{"compound": "Zn_Hf defect near the interface between amorphous HfO2 and the amorphous In3GaZn2O8 beneath it", "system": "d = 2.5 Å from interface 2 into a-HfO2, local coordination 7 × O", "method": "TASK", "remark": "one site in one model; shallow levels aren't counted; includes a wider rearrangement of the stack", "stable charge state at the VBM of amorphous In3GaZn2O8 [e]": 0.00, "stable charge state at the CBM of amorphous In3GaZn2O8 [e]": -2}